Simulation summary

cubic PrNaTe2 (Fd-3m) by HSE06 (remark: 4f levels left out) => calculated min. direct gap 1.62 eV, calculated energy gap including spin-orbit interaction 1.34 eV
rhombohedral B2Te3O12 (R-3m) by HSE06 => calculated min. direct gap 3.14 eV, calculated energy gap including spin-orbit interaction 3.01 eV, ρ 3.65 g cm⁻³, ΔE vs. competing phases 101 meV per atom
tetragonal Cd9Te7Se2 (P-4m2) by HSE06 => calculated min. direct gap 1.25 eV
Li2MoO4 (I-42d) by HSE06 => calculated min. direct gap 5.70 eV
KLiGeAs2 (I-4m2) by HSE06 => calculated min. direct gap 0.37 eV, calculated energy gap including spin-orbit interaction 0.25 eV
rhombohedral CaSrBaTeO6 (R3) by HSE06 => calculated min. direct gap 5.49 eV, ρ 5.63 g cm⁻³, ΔE vs. competing phases 15 meV per atom
orthorhombic MgCa3O4 (Cmmm) by PBE0 => calculated min. direct gap 6.41 eV, ρ 3.41 g cm⁻³, ΔE vs. competing phases 85 meV per atom
triclinic NbAu4Sb4P7F48 (P1) by HSE06+D3 => calculated min. direct gap 3.21 eV, ρ 3.97 g cm⁻³
triclinic AlNaSiTeSe2S (P1) by r²SCAN+rVV10 => calculated min. direct gap 2.30 eV
monoclinic Cs2Rb2Ge4Ta2O15 (C2) by PBEsol => calculated min. direct gap 3.37 eV
Li3SF (Pm-3m) by HSE06 => calculated min. direct gap 5.74 eV
tetragonal Ca4As2O (I-42d) by HSE06 => calculated min. direct gap 1.53 eV, calculated energy gap including spin-orbit interaction 1.52 eV